a Si dangling bond (backed by two Si and one O) with added O near the interface of HfO2 on Si(001) (0.5 Å into the Si from interface 1, the upper (001) face of Si against HfO2) was studied in HSE06 (remark: one site in one model; the site was built around H, so may be tight; a lower structure may be missing; the passivant also bonds to other atoms; not checked against measurements), where its passivation reaction energy (negative if exothermic) exchanging atoms with O2 molecules (Fermi level at mid-gap of Si) equals -3.56 eV and its passivation reaction energy (negative if exothermic) from H2O, releasing H2 (Fermi level at mid-gap of Si) equals -0.95 eV.
Within HISS, a Si dangling bond (backed by two Ge and one Si) with added O near the interface of HfO2/SiO2 on Si0.75Ge0.25(001) strained to Si (0.6 Å into the Si0.75Ge0.25 from interface 4, the lower (001) face of Si0.75Ge0.25 against SiO2) (remark: one site in one model; the site was built around H, so may be tight; a lower structure may be missing; the passivant also bonds to other atoms; not checked against measurements) is found to have a passivation reaction energy (negative if exothermic) exchanging atoms with O2 molecules (Fermi level at mid-gap of Si0.75Ge0.25) of -5.05 eV and a passivation reaction energy (negative if exothermic) from H2O, releasing H2 (Fermi level at mid-gap of Si0.75Ge0.25) of -2.29 eV.